Relaxed structures from a DFT study of Hf on Ga's site near the interface of amorphous HfO2 on amorphous InGa3Zn2O8

They can include metastable forms and reference structures, such as a clean host or a free molecule. Learned potentials proposed many of the starting structures, and made any amorphous part.

A periodic cell (Ga29Hf41In10O160Zn20, net moment 1 μB), relaxed in r2SCAN:
260
Lattice="11 0 0 0 11 0 0 0 25.96" pbc="T T T"
O 6.237 8.434 0.023
Ga 0.901 4.864 0.133
O 0.641 1.351 0.377
Ga 1.792 9.382 0.531
O 4.264 10.994 0.642
O 4.526 5.745 0.741
O 10.275 5.869 0.864
O 0.389 8.168 0.876
O 3.4 8.45 0.892
Zn 4.792 1.886 0.976
In 9.769 2.433 1.077
O 7.763 9.939 1.294
O 1.801 5.552 1.636
Zn 7.321 0.836 1.695
O 7.167 5.832 1.77
Zn 7.046 8.006 1.792
In 9.834 9.817 1.783
O 1.105 10.406 1.932
Ga 1.436 1.312 2.128
O 6.255 2.611 2.121
Zn 5.684 4.531 2.103
Ga 4.492 9.778 2.063
O 3.181 2.049 2.163
Ga 8.982 5.634 2.261
Ga 0.52 6.815 2.264
O 0.605 3.054 2.383
O 8.93 7.689 2.413
O 9.35 0.877 2.458
O 8.947 3.772 2.537
In 3.472 6.75 2.47
Zn 2.595 3.842 2.717
O 5.214 8.082 2.836
O 5.8 0.045 2.928
O 1.724 7.873 3.147
O 4.205 4.873 3.373
O 10.494 5.827 3.489
O 3.385 10.181 3.482
Zn 7.611 2.84 3.588
Zn 4.099 1.028 3.685
Ga 1.547 9.692 3.724
Ga 0.097 4.093 3.867
O 10.362 9.655 3.899
O 1.201 0.781 4.068
Ga 6.762 10.64 4.428
In 10.111 0.804 4.497
In 9.118 8.028 4.5
O 1.83 4.335 4.557
O 7.112 8.866 4.647
Ga 5.43 7.904 4.696
O 8.034 0.96 4.921
O 3.442 6.871 4.869
O 10.194 2.983 5.023
O 6.628 3.562 5.031
O 3.711 2.047 5.212
Ga 3.446 5.02 5.177
O 8.638 6.184 5.38
O 5.875 6.397 5.606
O 1.699 9.351 5.582
Ga 7.178 5.128 5.668
O 5.861 0.207 5.933
In 1.964 1.29 6.017
Ga 2.748 7.987 6.13
Zn 5.098 2.904 6.169
O 4.577 8.649 6.34
O 9.857 8.168 6.481
O 10.857 0.43 6.578
Zn 0.166 9.477 6.724
Ga 7.447 1.065 6.75
Ga 10.466 3.321 6.804
O 4.111 4.525 6.855
Ga 4.747 10.347 7.093
O 1.146 2.749 7.285
O 3.06 0.036 7.41
O 10.478 5.059 7.388
Hf 9.068 6.616 7.415
Zn 5.616 7.138 7.365
O 7.644 5.112 7.491
O 6.306 2.275 7.565
O 9.098 2.303 7.603
O 2.029 7.379 7.713
O 8.326 10.742 7.774
O 7.375 7.701 8.114
Ga 9.918 0.624 8.244
Zn 0.933 5.825 8.32
O 5.783 10.407 8.594
O 0.421 9.855 8.705
In 7.665 3.498 8.763
Ga 4.201 4.604 8.82
Ga 7.428 9.427 8.848
O 4.562 6.601 8.882
Ga 2.238 10.348 8.926
Zn 1.742 2.627 9.041
Zn 5.427 1.46 9.161
O 3.754 2.808 9.159
O 10.225 6.903 9.217
Ga 2.855 7.362 9.455
O 2.377 5.433 9.625
O 3.487 9.146 9.56
O 5.952 4.526 9.757
O 1.95 0.77 10.008
Ga 10.731 8.685 10.024
O 9.892 0.998 10.082
O 7.136 1.956 10.112
O 8.935 9.311 10.117
In 6.277 6.578 10.226
O 8.854 4.117 10.495
O 6.414 8.784 10.463
O 1.364 7.841 10.613
Ga 9.555 5.84 10.667
Ga 4.863 9.84 10.702
O 4.834 0.658 10.801
O 1.085 3.133 10.763
Ga 8.289 0.873 11.047
O 8.134 6.832 11.125
Zn 0.481 0.435 11.168
In 3.326 1.966 11.225
Ga 1.822 4.77 11.437
Zn 7.14 3.423 11.553
O 3.517 3.988 11.719
O 10.966 5.329 11.701
Ga 7.946 8.759 11.674
O 5.032 6.672 11.898
O 0.072 9.589 11.866
In 10.224 3.122 12.02
O 7.687 10.619 12.24
O 4.52 9.344 12.418
O 8.283 2.067 12.525
Ga 4.705 5.04 12.544
Ga 1.135 8.027 12.502
O 10.938 1.28 12.841
O 2.1 6.308 12.839
O 2.781 0.915 12.938
O 6.225 4.13 13.003
Zn 5.691 8.031 13.217
O 1.268 3.712 13.336
O 10.587 7.404 13.424
O 7.596 8.169 13.364
Zn 10.342 10.381 13.475
Zn 3.443 10.206 13.641
O 9.692 4.178 13.823
Hf 0.233 5.509 13.876
Hf 7.394 0.793 14.096
Hf 1.531 1.928 14.101
O 2.098 8.611 14.069
O 4.279 5.221 14.398
Zn 8.916 7.429 14.548
O 5.705 2.014 14.717
Hf 3.166 6.908 14.714
O 8.901 10.659 14.75
O 4.91 7.921 14.988
Hf 5.736 4.008 15.054
O 0.517 10.793 15.055
O 8.441 2.123 15.35
O 6.098 10.598 15.267
O 1.646 5.656 15.373
O 3.004 2.417 15.503
O 3.286 10.557 15.538
O 7.328 5.053 15.61
O 10.06 5.94 15.625
O 0.368 2.202 15.759
Hf 9.13 4.068 15.821
Hf 9.924 0.842 16.106
Hf 4.582 0.97 16.117
O 7.939 7.869 16.165
Hf 1.554 9.456 16.151
Hf 6.156 8.855 16.423
O 2.684 7.662 16.606
O 10.979 8.107 16.704
O 5.396 3.96 17.044
Hf 1.815 2.987 17.15
O 10.953 4.12 17.071
Hf 0.677 6.208 17.081
O 10.112 10.382 17.503
O 5.946 1.214 17.602
O 5.473 7.19 17.568
O 8.435 4.273 17.741
Hf 9.126 8.493 17.741
Hf 6.847 5.63 17.802
O 9.513 1.839 17.883
O 3.489 1.872 17.892
O 4.927 9.726 17.907
O 7.484 9.7 17.892
O 2.132 10.088 17.899
O 2.183 4.823 18.014
Hf 3.68 8.084 18.427
O 1.036 1.775 18.564
O 8.236 6.848 18.692
Hf 5.272 2.844 18.794
Hf 10.049 3.655 18.909
O 10.75 5.769 18.914
O 1.653 7.514 18.986
Hf 10.074 0.426 19.247
Hf 6.407 10.945 19.199
Hf 2.676 0.494 19.314
O 6.088 4.768 19.433
O 10.134 8.438 19.542
O 3.838 6.46 19.672
O 6.918 2.102 19.785
Hf 1.786 5.622 19.914
O 4.632 0.936 19.985
O 3.262 9.427 20.083
O 8.357 10.813 20.104
O 0.774 10.794 20.188
O 0.736 3.902 20.319
O 8.873 4.54 20.304
O 4.183 3.446 20.425
O 9.855 2.087 20.46
Hf 9.462 6.517 20.454
Hf 0.967 8.774 20.499
O 6.133 9.743 20.903
O 2.372 1.599 21.126
Hf 4.751 5.327 21.168
Hf 7.601 3.262 21.273
O 0.41 6.794 21.271
O 8.043 7.691 21.32
Hf 0.567 2.287 21.51
O 2.666 5.587 21.74
Hf 8.084 9.64 21.787
Hf 4.374 9.048 21.853
O 10.253 9.465 21.915
Hf 4.217 2.01 21.986
O 6.646 4.913 21.99
O 5.289 7.181 22.014
O 2.292 8.442 22.128
O 6.232 2.143 22.498
O 9.139 5.765 22.533
O 4.247 10.964 22.512
O 8.703 2.811 22.924
O 4.254 3.974 22.892
Hf 7.225 6.694 22.959
O 0.492 3.472 23.112
Hf 1.648 6.769 23.055
O 0.423 0.946 23.215
O 7.143 8.739 23.464
O 8.649 10.78 23.453
Hf 10.652 10.168 23.706
Hf 9.679 4.351 23.839
O 3.177 1.717 24
O 0.365 8.23 23.95
O 4.253 8.921 24.008
Hf 7.113 2.217 24.398
O 3.095 6.352 24.41
O 0.315 5.805 24.48
O 5.782 5.976 24.469
Hf 3.926 10.863 24.544
O 6.075 0.328 24.694
Hf 1.285 2.169 24.652
Hf 4.156 4.483 24.772
O 8.403 6.713 24.796
O 1.909 10.321 24.932
O 8.034 3.981 25.031
Hf 7.492 9.955 25.119
Hf 10.184 7.386 25.328
O 5.439 3.014 25.393
Hf 4.606 7.465 25.363
O 9.596 9.439 25.435
O 10.688 3.514 25.513
O 2.345 3.818 25.453
Zn 7.17 5.506 25.82
O 8.229 1.306 25.867

A periodic cell (Ga29Hf41In10O160Zn20, charge +1), relaxed in r2SCAN:
260
Lattice="11 0 0 0 11 0 0 0 25.96" pbc="T T T"
O 6.216 8.453 0.043
Ga 0.909 4.873 0.123
O 0.637 1.354 0.387
Ga 1.789 9.391 0.532
O 4.268 -0.001 0.652
O 4.522 5.754 0.758
O 10.278 5.88 0.868
O 0.376 8.186 0.89
O 3.394 8.455 0.903
Zn 4.785 1.892 0.964
In 9.775 2.439 1.076
O 7.77 9.939 1.304
O 1.799 5.555 1.639
Zn 7.316 0.837 1.689
O 7.169 5.83 1.768
Zn 7.047 8.004 1.786
In 9.838 9.827 1.776
O 1.109 10.413 1.943
Ga 1.439 1.317 2.129
O 6.239 2.62 2.126
Zn 5.664 4.543 2.068
Ga 4.495 9.777 2.061
O 3.182 2.052 2.17
Ga 8.983 5.641 2.258
Ga 0.517 6.818 2.262
O 0.607 3.052 2.396
O 8.922 7.684 2.424
O 9.349 0.886 2.465
O 8.953 3.779 2.54
In 3.468 6.755 2.467
Zn 2.589 3.849 2.714
O 5.212 8.084 2.845
O 5.81 0.05 2.933
O 1.72 7.872 3.156
O 4.203 4.874 3.376
O 10.495 5.829 3.493
O 3.393 10.184 3.486
Zn 7.588 2.888 3.563
Zn 4.105 1.032 3.68
Ga 1.554 9.694 3.721
Ga 0.097 4.098 3.87
O 10.349 9.661 3.898
O 1.2 0.778 4.079
Ga 6.764 10.634 4.431
In 10.109 0.808 4.491
In 9.118 8.024 4.498
O 1.83 4.336 4.566
Ga 5.43 7.898 4.697
O 7.109 8.862 4.657
O 8.044 0.932 4.938
O 3.448 6.875 4.868
O 10.202 2.978 5.026
O 6.638 3.55 5.047
O 3.709 2.035 5.218
Ga 3.446 5.024 5.173
O 8.633 6.182 5.378
O 5.875 6.391 5.609
O 1.701 9.356 5.579
Ga 7.178 5.125 5.675
O 5.855 0.21 5.927
In 1.962 1.281 6.015
Ga 2.749 7.991 6.124
Zn 5.093 2.896 6.175
O 4.578 8.65 6.336
O 9.865 8.158 6.47
O 10.856 0.422 6.575
Zn 0.167 9.47 6.72
Ga 7.443 1.056 6.751
Ga 10.467 3.317 6.805
O 4.112 4.523 6.846
Ga 4.747 10.347 7.09
O 1.141 2.726 7.285
O 3.058 0.029 7.403
O 10.489 5.053 7.385
Hf 9.073 6.612 7.413
Zn 5.619 7.141 7.364
O 7.661 5.1 7.489
O 6.309 2.269 7.564
O 9.099 2.298 7.598
O 2.032 7.38 7.703
O 8.327 10.735 7.765
O 7.379 7.7 8.096
Ga 9.916 0.618 8.234
Zn 0.93 5.832 8.33
O 5.791 10.408 8.581
O 0.428 9.848 8.695
In 7.665 3.493 8.767
Ga 4.199 4.607 8.816
Ga 7.43 9.42 8.841
O 4.562 6.605 8.873
Ga 2.241 10.345 8.925
Zn 1.749 2.634 9.037
O 3.757 2.81 9.144
Zn 5.431 1.465 9.162
O 10.232 6.9 9.213
Ga 2.858 7.362 9.447
O 3.494 9.145 9.545
O 2.382 5.434 9.615
O 5.949 4.531 9.73
O 1.949 0.772 9.993
Ga 10.736 8.687 10.024
O 9.898 0.986 10.063
O 7.14 1.956 10.115
O 8.938 9.304 10.102
In 6.272 6.574 10.228
O 6.415 8.782 10.449
O 8.857 4.114 10.489
O 1.372 7.842 10.603
Ga 9.557 5.836 10.668
Ga 4.865 9.838 10.7
O 4.819 0.654 10.782
O 1.094 3.135 10.755
Ga 8.303 0.875 11.043
O 8.134 6.832 11.105
Zn 0.488 0.433 11.161
In 3.32 1.967 11.225
Ga 1.828 4.769 11.444
Zn 7.164 3.421 11.568
O 3.527 3.989 11.704
O 10.968 5.325 11.695
Ga 7.948 8.76 11.665
O 5.027 6.671 11.891
O 0.072 9.583 11.852
In 10.239 3.126 12.033
O 7.692 10.618 12.225
O 4.528 9.343 12.413
O 8.305 2.064 12.519
Ga 4.706 5.039 12.547
Ga 1.14 8.02 12.497
O 10.943 1.273 12.825
O 2.103 6.3 12.829
O 2.779 0.907 12.928
O 6.23 4.134 12.997
Zn 5.697 8.027 13.216
O 1.264 3.702 13.325
O 10.588 7.399 13.412
O 7.602 8.162 13.35
Zn 10.352 10.379 13.472
Zn 3.45 10.201 13.64
O 9.691 4.184 13.822
Hf 0.236 5.508 13.879
Hf 7.397 0.791 14.099
Hf 1.532 1.915 14.106
O 2.101 8.608 14.058
O 4.285 5.221 14.395
Zn 8.917 7.422 14.547
O 5.707 2.017 14.714
Hf 3.171 6.911 14.716
O 8.911 10.66 14.742
O 4.915 7.924 14.984
O 0.534 10.812 15.045
Hf 5.746 4.011 15.056
O 8.438 2.122 15.347
O 6.106 10.6 15.261
O 1.651 5.657 15.371
O 2.999 2.41 15.498
O 3.292 10.555 15.533
O 7.339 5.053 15.609
O 10.066 5.94 15.623
O 0.355 2.222 15.75
Hf 9.14 4.064 15.828
Hf 9.927 0.847 16.104
Hf 4.586 0.971 16.116
O 7.944 7.871 16.162
Hf 1.555 9.462 16.153
Hf 6.161 8.858 16.424
O 2.688 7.669 16.603
O 10.982 8.11 16.698
O 5.4 3.969 17.042
Hf 1.817 2.995 17.148
O 10.958 4.128 17.078
Hf 0.682 6.212 17.083
O 10.126 10.386 17.498
O 5.95 1.221 17.599
O 5.476 7.197 17.566
O 8.441 4.28 17.745
Hf 9.132 8.498 17.738
Hf 6.854 5.637 17.802
O 9.516 1.845 17.879
O 3.493 1.879 17.889
O 4.932 9.735 17.904
O 7.492 9.708 17.885
O 2.137 10.093 17.897
O 2.189 4.828 18.015
Hf 3.685 8.091 18.426
O 1.04 1.783 18.561
O 8.241 6.856 18.694
Hf 5.276 2.851 18.791
Hf 10.054 3.661 18.915
O 10.755 5.776 18.919
O 1.657 7.52 18.985
Hf 10.075 0.431 19.244
Hf 6.409 10.95 19.193
Hf 2.68 0.502 19.311
O 6.095 4.774 19.434
O 10.137 8.445 19.541
O 3.843 6.468 19.671
O 6.919 2.11 19.787
Hf 1.79 5.628 19.915
O 4.636 0.943 19.985
O 3.266 9.434 20.082
O 8.358 10.818 20.102
O 0.775 10.802 20.187
O 0.742 3.907 20.325
O 8.881 4.548 20.316
O 4.187 3.453 20.424
O 9.862 2.091 20.458
Hf 9.465 6.527 20.456
Hf 0.97 8.783 20.496
O 6.133 9.747 20.897
O 2.378 1.598 21.128
Hf 4.756 5.335 21.163
Hf 7.601 3.27 21.272
O 0.411 6.803 21.275
O 8.046 7.698 21.328
Hf 0.574 2.288 21.508
O 2.671 5.6 21.742
Hf 8.079 9.65 21.785
Hf 4.377 9.054 21.85
O 10.247 9.474 21.916
Hf 4.224 2.013 21.979
O 6.648 4.921 21.994
O 5.289 7.187 22.02
O 2.293 8.454 22.129
O 6.235 2.151 22.507
O 4.259 10.969 22.517
O 9.139 5.777 22.555
O 8.708 2.809 22.923
O 4.253 3.977 22.889
Hf 7.222 6.704 22.962
O 0.506 3.47 23.116
Hf 1.649 6.782 23.052
O 0.427 0.95 23.219
O 7.123 8.753 23.463
O 8.642 10.785 23.461
Hf 10.646 10.177 23.702
Hf 9.694 4.343 23.827
O 3.186 1.723 24.007
O 0.368 8.244 23.958
O 4.246 8.925 24.013
Hf 7.119 2.228 24.401
O 3.088 6.352 24.421
O 0.315 5.815 24.482
O 5.777 5.983 24.48
Hf 3.935 10.87 24.545
O 6.083 0.339 24.713
Hf 1.292 2.166 24.656
Hf 4.154 4.487 24.761
O 8.385 6.767 24.815
O 1.918 10.34 24.945
O 8.044 3.997 25.024
Hf 7.49 9.95 25.118
Hf 10.183 7.396 25.328
O 5.445 3.03 25.404
Hf 4.598 7.471 25.36
O 9.599 9.458 25.447
O 10.695 3.521 25.517
O 2.351 3.817 25.463
Zn 7.182 5.519 25.814
O 8.23 1.331 25.889

A periodic cell (Ga29Hf41In10O160Zn20, charge +1), relaxed in r2SCAN:
260
Lattice="11 0 0 0 11 0 0 0 25.96" pbc="T T T"
O 6.238 8.437 0.008
Ga 0.87 4.862 0.161
O 0.629 1.35 0.384
Ga 1.807 9.387 0.536
O 4.27 0.004 0.655
O 4.515 5.757 0.74
O 10.281 5.855 0.936
O 0.462 8.143 0.858
O 3.429 8.468 0.907
Zn 4.772 1.9 0.958
In 9.752 2.46 1.082
O 7.715 9.978 1.292
Zn 7.291 0.863 1.67
O 1.83 5.534 1.653
O 7.179 5.862 1.708
Zn 7.066 7.982 1.741
In 9.81 9.836 1.77
O 1.083 10.402 1.945
Zn 5.693 4.576 2.033
Ga 1.424 1.314 2.119
O 6.229 2.632 2.107
Ga 4.503 9.782 2.072
O 3.171 2.049 2.168
Ga 0.522 6.801 2.251
O 9.002 7.788 2.295
O 0.605 3.052 2.382
In 3.479 6.771 2.448
O 9.345 0.88 2.454
Ga 8.901 5.641 2.511
O 8.934 3.752 2.567
Zn 2.614 3.861 2.678
O 5.786 0.072 2.947
O 5.236 8.088 2.853
O 1.73 7.867 3.155
O 4.235 4.887 3.363
O 10.596 5.838 3.549
O 3.379 10.181 3.49
Zn 7.548 2.884 3.572
Zn 4.083 1.037 3.679
Ga 1.544 9.681 3.713
Ga 0.141 4.096 3.863
O 10.312 9.668 3.947
O 1.185 0.778 4.075
O 8.211 6.069 4.322
In 9.043 8.009 4.404
Ga 6.747 10.658 4.431
In 10.092 0.817 4.471
O 1.872 4.288 4.573
Ga 5.445 7.882 4.705
O 7.097 8.896 4.7
O 8.031 0.956 4.94
O 3.498 6.882 4.857
O 10.231 2.982 5.023
O 6.58 3.545 5.051
Ga 3.469 5.024 5.139
O 3.704 2.027 5.228
Ga 7.176 5.171 5.498
O 1.643 9.319 5.576
O 5.917 6.458 5.742
O 5.844 0.238 5.935
In 1.93 1.325 5.992
Ga 2.751 7.997 6.089
Zn 5.075 2.908 6.177
O 4.556 8.685 6.337
O 9.802 7.98 6.369
O 10.836 0.405 6.575
Zn 0.053 9.43 6.634
Ga 7.425 1.066 6.745
Ga 10.444 3.35 6.793
O 4.06 4.535 6.846
Ga 4.715 10.384 7.079
O 7.928 5.106 7.226
O 1.125 2.77 7.292
O 10.562 5.117 7.316
O 3.017 0.049 7.368
Zn 5.577 7.236 7.43
O 6.316 2.299 7.562
O 9.107 2.32 7.602
Hf 9.145 6.661 7.629
O 2.048 7.324 7.657
O 8.313 10.739 7.763
Zn 1.18 5.612 8.078
Ga 9.906 0.627 8.224
O 7.388 7.692 8.159
O 0.383 9.791 8.645
O 5.765 10.421 8.575
In 7.673 3.558 8.691
Ga 4.207 4.627 8.79
O 4.53 6.651 8.916
Ga 7.403 9.45 8.868
Ga 2.186 10.336 8.863
Zn 1.772 2.607 9.029
O 3.78 2.823 9.143
Zn 5.447 1.497 9.173
O 10.155 6.951 9.325
Ga 2.807 7.369 9.434
O 3.449 9.16 9.508
O 6.003 4.614 9.562
O 2.396 5.402 9.58
O 1.936 0.755 9.956
O 9.902 0.984 10.052
O 7.156 2.015 10.092
Ga 10.721 8.728 10.069
O 8.908 9.343 10.133
In 6.248 6.609 10.257
O 8.838 4.163 10.447
O 6.384 8.808 10.459
O 1.357 7.833 10.605
Ga 4.813 9.851 10.68
O 4.822 0.668 10.783
O 1.124 3.109 10.758
Ga 9.528 5.863 10.772
Ga 8.295 0.901 11.025
Zn 0.5 0.451 11.159
In 3.311 1.968 11.22
O 8.093 6.853 11.178
Ga 1.835 4.758 11.436
Zn 7.208 3.443 11.563
O 3.544 3.998 11.68
O 10.973 5.286 11.698
Ga 7.913 8.801 11.691
O 5.024 6.667 11.92
O 0.079 9.59 11.852
In 10.256 3.121 12.038
O 7.642 10.663 12.214
O 4.471 9.325 12.385
O 8.336 2.082 12.5
Ga 1.143 8.005 12.499
Ga 4.699 5.035 12.572
O 10.946 1.265 12.819
O 2.105 6.285 12.822
O 2.764 0.896 12.909
O 6.231 4.125 12.976
Zn 5.677 8.053 13.219
O 1.271 3.688 13.325
O 10.568 7.373 13.369
O 7.583 8.222 13.384
Zn 10.362 10.391 13.474
Zn 3.435 10.196 13.64
O 9.691 4.188 13.814
Hf 0.246 5.497 13.886
Hf 7.386 0.79 14.096
Hf 1.533 1.899 14.116
O 2.083 8.593 14.064
O 4.293 5.215 14.412
Zn 8.909 7.417 14.544
O 5.698 2.013 14.708
Hf 3.172 6.91 14.727
O 8.913 10.668 14.728
O 4.906 7.932 14.985
O 0.545 10.83 15.043
Hf 5.765 4.006 15.058
O 8.426 2.128 15.339
O 6.109 10.6 15.258
O 1.657 5.649 15.376
O 2.989 2.397 15.498
O 3.29 10.55 15.527
O 7.351 5.056 15.595
O 10.073 5.94 15.615
O 0.329 2.245 15.734
Hf 9.151 4.061 15.83
Hf 9.92 0.855 16.101
Hf 4.583 0.968 16.12
O 7.945 7.868 16.163
Hf 1.545 9.464 16.163
Hf 6.163 8.858 16.432
O 2.683 7.67 16.605
O 10.981 8.107 16.693
O 5.406 3.961 17.031
Hf 1.813 3 17.148
O 10.961 4.133 17.082
Hf 0.688 6.213 17.092
O 10.137 10.386 17.483
O 5.947 1.218 17.596
O 5.475 7.195 17.561
O 8.441 4.28 17.734
Hf 9.132 8.498 17.74
Hf 6.856 5.637 17.803
O 9.508 1.843 17.872
O 3.492 1.883 17.887
O 4.932 9.732 17.903
O 7.495 9.712 17.883
O 2.142 10.094 17.896
O 2.19 4.828 18.017
Hf 3.68 8.09 18.434
O 1.036 1.778 18.542
O 8.239 6.857 18.691
Hf 5.273 2.851 18.793
Hf 10.053 3.658 18.917
O 10.752 5.777 18.918
O 1.652 7.52 18.985
Hf 10.074 0.425 19.238
Hf 6.41 10.954 19.202
Hf 2.68 0.504 19.313
O 6.09 4.773 19.424
O 10.134 8.451 19.539
O 3.838 6.467 19.671
O 6.917 2.106 19.782
Hf 1.784 5.627 19.924
O 4.633 0.943 19.98
O 3.26 9.432 20.085
O 8.361 10.817 20.102
O 0.774 10.803 20.181
O 0.738 3.901 20.32
O 8.871 4.543 20.297
O 9.865 2.086 20.446
O 4.186 3.455 20.424
Hf 9.461 6.522 20.456
Hf 0.965 8.784 20.509
O 6.133 9.753 20.901
O 2.372 1.604 21.12
Hf 4.745 5.338 21.172
Hf 7.592 3.274 21.27
O 0.406 6.801 21.274
O 8.047 7.701 21.32
Hf 0.565 2.279 21.514
O 2.662 5.605 21.747
Hf 8.088 9.647 21.79
Hf 4.373 9.058 21.856
O 10.261 9.471 21.923
Hf 4.214 2.021 21.987
O 6.639 4.924 21.986
O 5.283 7.192 22.015
O 2.28 8.455 22.14
O 6.226 2.155 22.497
O 9.133 5.761 22.522
O 4.247 10.976 22.515
O 8.707 2.806 22.905
O 4.243 3.982 22.891
Hf 7.223 6.705 22.956
O 0.501 3.471 23.111
Hf 1.629 6.782 23.069
O 0.427 0.942 23.221
O 7.125 8.754 23.453
O 8.658 10.771 23.471
Hf 10.655 10.162 23.723
Hf 9.69 4.349 23.819
O 3.179 1.729 24.008
O 0.344 8.225 23.978
O 4.247 8.933 24.009
Hf 7.111 2.233 24.393
O 3.085 6.361 24.413
O 0.297 5.804 24.497
O 5.78 5.98 24.468
Hf 3.932 10.876 24.546
O 6.079 0.341 24.701
Hf 1.28 2.171 24.659
Hf 4.138 4.491 24.768
O 8.405 6.752 24.776
O 1.92 10.336 24.946
O 8.036 3.994 24.995
Hf 7.489 9.958 25.117
Hf 4.611 7.469 25.346
O 5.433 3.031 25.396
Hf 10.181 7.372 25.385
O 10.677 3.507 25.508
O 2.331 3.825 25.469
O 9.602 9.454 25.483
Zn 7.219 5.524 25.795
O 8.226 1.345 25.876
